Calculated properties

Within r2SCAN on r2SCAN+rVV10 geometries, a Mo atom (in ClMoO2; bonded to 2 O and Cl, and to 2 O of the surface) of the adsorbed product of the step O-H* + MoO2Cl2 → O-MoO2Cl* + HCl on hydroxylated hexagonal La2O3(0001), with 10.0 OH per nm² (coverage 0.83 per nm²) (remark: one of several forms of this termination; the surface is metastable, as it has a lower form; the product may have lower forms) is found to have a Bader charge of Mo (ground state) of 2.60 e.
Within DFT-r2SCAN, Mo on Hf's site in amorphous Hf41Si11N48 (mean over sites) (remark: a learned potential made the glass) is found to have a Bader charge of Mo of 1.02 e, a Bader volume of Mo of 15.6 Å³, a magnetic moment of Mo of 0.4 μB and a distance from Mo to its nearest atom of 2.10 Å.
Within r2SCAN+rVV10, one Mo atom on free-standing monolayer InSe with one Se vacancy in the upper face (where it lands from above) is found to have a Bader charge of Mo of 0.45 e, a Hirshfeld moment of Mo of 3.48 μB, a net spin moment of 4 μB, a shortest Mo-Se distance of 2.73 Å and a shortest Mo-In distance of 2.74 Å.
Within r2SCAN on r2SCAN+rVV10 geometries, a surface Mo atom (bonded to 10 Mo, and to Sn of the adsorbate; level with the adsorbate-free surface's top heavy atom) beside reacted Sn(NMe2)4 (split into C4H12N2Sn (on Mo) and 2 × C2H6N (on Mo)) on bare Mo(110) surface (at a coverage of 0.89/nm²) (remark: other products may be lower) is found to have a Bader charge of Mo (ground state) of -0.02 e and a Bader charge of Mo (with the core hole, counting its charge) of -0.48 e.
an Mo atom inserted into amorphous MoN (relaxation started from the biggest holes in the network, averaged over sites) was studied in DFT-r2SCAN (remark: a learned potential made the glass), where its Bader charge of Mo (at rest) equals 1.33 e, its Bader volume of Mo (at rest) equals 12.3 Å³, its magnetic moment of Mo (at rest) equals 0.0 μB and its distance from Mo to its nearest atom (at rest) equals 2.03 Å.
Within r2SCAN on r2SCAN+rVV10 geometries, a Mo atom (in ClMoO2; bonded to 2 O and Cl, and to P of the surface) of the adsorbed product of the step MoO2Cl2 → MoO2Cl* + Cl* on clean InP(110) (at a coverage of 0.68/nm²) (remark: the product may have lower forms) is found to have a Bader charge of Mo (ground state) of 2.15 e.
one Mo atom on free-standing graphene with a divacancy whose 4 rim atoms are replaced by O (where it lands) was studied in r2SCAN+rVV10, where its Bader charge of Mo equals 1.35 e, its Hirshfeld moment of Mo equals 2.60 μB, its net spin moment equals 4 μB, its shortest Mo-O distance equals 1.95 Å and its shortest Mo-C distance equals 2.01 Å.
Within r2SCAN on r2SCAN+rVV10 geometries, a Mo atom (bonded to 2 O and 2 Cl, and to Ru of the surface) of intact adsorbed MoO2Cl2 on bare Ru(0001) (coverage 0.99 per nm²) (remark: partly dissociated, with a bond stretched by over 18%; at best metastable, as a reacted form is lower) is found to have a Bader charge of Mo (ground state) of 1.73 e, a Bader charge of Mo (with the core hole, counting its charge) of 1.32 e and an adsorbate's gain of Bader electrons with the core hole (which overstates the charge transfer) of 1.16.
Within r2SCAN+rVV10, one Mo atom on free-standing monolayer 1T-ZrS2 with two S vacancies, one in each face and as close as they can be (where it lands) is found to have a Bader charge of Mo of -0.27 e, a Hirshfeld moment of Mo of 1.25 μB, a net spin moment of 2 μB, a shortest Mo-S distance of 2.39 Å and a shortest Mo-Zr distance of 2.69 Å.
Within r2SCAN on r2SCAN+rVV10 geometries, a Mo atom (bonded to 2 O and 2 Cl, and to O of the surface) of intact adsorbed MoO2Cl2 on 0.25 ML O(fcc)/Ir(111)-(2×2) (at a coverage of 0.98/nm²) (remark: a bond of the surface opens) is found to have a Bader charge of Mo (ground state) of 2.48 e, a Bader charge of Mo (with the core hole, counting its charge) of 2.06 e and an adsorbate's gain of Bader electrons with the core hole (which overstates the charge transfer) of 1.09.
Within r2SCAN+rVV10, single Mo atom on freestanding monolayer 1H-WSe2 with one W and three adjacent Se atoms removed from the upper face (deposited from above, final relaxed position) is found to have a Bader charge of Mo of 0.76 e, a Hirshfeld moment of Mo of 0.00 μB, a net spin moment of 0 μB, a shortest Mo-Se distance of 2.50 Å and a shortest Mo-W distance of 2.64 Å.
Substitutional Mo on the Ru sublattice at an anti-phase boundary on (112) in ruthenium aluminide (RuAl) (space group Pm-3m, no. 221) (displacement vector 1/2[11-1], after lateral displacement from the ideal structure) was studied in DFT-r2SCAN, where its Bader charge of Mo (on the site nearest the fault plane) equals -0.09 e, its distance from Mo to its nearest atom (on the site nearest the fault plane) equals 2.457 Å, its Bader charge of Mo (far from the fault) equals -0.15 e, its distance from Mo to its nearest atom (far from the fault) equals 2.636 Å and its relaxation volume (far from the fault) equals 4.7 Å³.